DFT results

one-shot HSE06 on r²SCAN+rVV10 orbitals and geometries gives a free-standing (011) film of 8 cation layers cut from monoclinic (P21/c) Hf0.5Zr0.5O2 (Hf and Zr in alternate planes, at -3% biaxial strain, bare) (remark: not checked against measurements; the k-mesh can miss a band edge) a depth of the valence band maximum below the higher of the two surface vacuum levels of 8.06 eV, an ionisation potential referenced to the lower of the two faces' vacuum levels of 7.97 eV, an electron affinity of the surface with the higher vacuum level of 2.51 eV, an electron affinity (EA) on the lower-vacuum-level side of 2.42 eV and a calculated electronic band gap (counting any surface states) of 5.55 eV.
LAK on r²SCAN geometries gives an O atom (bonded to 3 In and 1 Ga; 3.74 Å from the defect) at an O vacancy holding one H (charge -1; as H on metal; the missing O was bonded to 2 In and 2 Zn; nearest metals Zn at 1.8 Å, Zn at 1.9 Å, In at 2.1 Å, In at 2.5 Å and Zn at 3.6 Å) in amorphous phase of In-Ga-Zn-O with 4:2:3 cation stoichiometry (remark: such values missed their lab check; a learned potential made the glass; it may ionize in a larger cell; metals trap two of the electrons, and in HSE06 such forms are almost never as stable as charge +1) a ¹⁷O quadrupole coupling C_Q (eQV_zz/h) of 1.73 MHz.